Within DFT-r2SCAN, tetragonal CaMg2AsN (P4/mmm) is found to have a formation energy per atom of -1.00 eV atom⁻¹.

Within DFT-r2SCAN, monoclinic Na3Ca2PaO6 (C2/m) is found to have a n(Pa 6d) per atom summed over filled states of 1.7, a centre of gravity of the occupied Pa 6d states with respect to the top of the valence band of -2.43 eV, a n(Pa 5f) per atom summed over filled states of 1.5, a centre of gravity of the occupied Pa 5f states with respect to the top of the valence band of -1.16 eV, a n(O 2p) per atom summed over filled states of 5.0 and a centre of gravity of the occupied O 2p states with respect to the top of the valence band of -1.36 eV.

orthorhombic CsEuMgTe3 (Cmcm) was studied in r²SCAN+rVV10, where its volume per atom equals 38.5 Å³ per atom.

Within DFT-r2SCAN, monoclinic Sr10Pd (C2/m) is found to have a volume per atom of 52.4 Å³ per atom.

monoclinic Cs3SrPu2O9 (Cm) was studied in DFT-r2SCAN, where its computed direct gap Eg^dir equals 0.84 eV and its computed band-gap energy (incl. SOC) equals 0.60 eV.

orthorhombic Zr6NbAu5 (Cmmm) was studied in DFT-r2SCAN, where its Im ε_inter at ħω = 3 eV equals 11 and its Im ε_inter at ħω = 5 eV equals 9.4.

Within r²SCAN+rVV10, monoclinic Rb2Ce2USe6 (C2/m) is found to have a formation energy per atom of -1.87 eV atom⁻¹.

Within r²SCAN+rVV10, rhombohedral AuBi2As (R-3m) is found to have a closest Au–Bi contact distance of 2.93 Å and a closest Bi–As contact distance of 2.97 Å.